Q: What does transition-state theory on optB88-vdW//r²SCAN+rVV10 give for the reaction MoO2Cl2 → MoO2Cl* + Cl* at a full inhibitor layer of (dimethylamino)trimethylsilane (bound by SiMe3(NMe2) + H* → SiC3H9* + C2H7N; 3.1 per nm²) on hydroxylated monoclinic HfO2(-111), with 2.3 terminal OH and 2.3 bridging OH per nm² (1.31 nm² cell, gas at 10 Pa) (remark: not checked against measurements; from a constrained structure, not a true saddle; in the adsorbed product the ligand only bridges to the surface; the top may be a constrained point on the way into the layer; the top of the way in, as none of the reaction's own was located; with estimated vibrations)?
A: The log10 of the rate constant of the reverse reaction in s⁻¹ at 400 °C is 6.1.

Task: estimate the transition-state theory on rev-vdW-DF2//r²SCAN+rVV10 result for the reaction [C6H5S]* + Mo(CO)6 → [C6H5S]Mo(CO)5* + CO at a full inhibitor layer of benzenethiol (bound by PhSH → C6H5S* + ½ H2; 2.8 per nm²), less one molecule per cell, on clean TiN(100) surface (1.78 nm² cell, gas at 10 Pa) (remark: not checked against measurements; with estimated vibrations).
Answer: log10 of the rate constant of the reverse reaction in s⁻¹ at 250 °C 9.5 and decadic logarithm of the reaction probability per incident molecule at 250 °C -11.5

Q: What does transition-state theory on optB88-vdW//r²SCAN+rVV10 give for the reaction 2 PC6H6O3* → PC6H6O2* + PC6H5O3* + HO* at a full inhibitor layer of phenylphosphonic acid (bound by PhPO3H2 → PC6H6O3* + ½ H2; 4.7 per nm²) on clean (111) surface of copper (1.48 nm² cell) (remark: r2SCAN+rVV10 missed its lab check on layers' densities and losses; other bonds change too; the products may lie far above their lowest places; with estimated vibrations)?
A: The log10 of the rate constant of the reverse reaction in s⁻¹ at 250 °C is 9.0.

Task: estimate the transition-state theory on r²SCAN+rVV10 result for the reaction Hf(NMe2)4 → C8H23HfN4* + H* (by C-H scission; Hf(NMe2)4 = tetrakis(dimethylamido)hafnium) at a full inhibitor layer of butyl(dimethylamino)dimethylsilane (bound by SiMe2(nBu)(NMe2) → SiC8H20N* + ½ H2; 1.9 per nm²), less one molecule per cell, on clean (0001) surface of ruthenium (1.57 nm² cell, gas at 10 Pa) (remark: not checked against measurements; a higher saddle may lie on the way; an unconfirmed saddle; no path to this product was searched; the inhibitors move aside, over an unknown barrier; with estimated vibrations).
Answer: log10 of the rate constant of the reverse reaction in s⁻¹ at 250 °C 6.1

Task: estimate the transition-state theory on r²SCAN+rVV10 result for the reaction MoOCl4 → MoOCl3* + Cl* on W(110) + (2×1)-O(3-fold hollow) at θ = 1/2 (1.13 nm² cell, gas at 10 Pa) (remark: this method missed its lab check on sticking probabilities; a structure isn't fully relaxed; with estimated vibrations).
Answer: log10 of the rate constant of the reverse reaction in s⁻¹ at 250 °C 2.0 and decadic logarithm of the reaction probability per incident molecule at 250 °C 0.0